zinc oxide, As at the Zn position, charge +2, spin 1/2, about C3v symmetry, nucleus: Zn with 4 O at 1.96 to 1.99 Å, 5.63 Å from the atom with the most spin, mean of 3 alike by r2SCAN on HSE06 geometries (remark: this charge is never the stable one; the isotropic part lacks core polarization) => isotropic ⁶⁷Zn hyperfine coupling a 1.04 MHz, axial ⁶⁷Zn hyperfine coupling b (A∥ = a + 2b) 0.09 MHz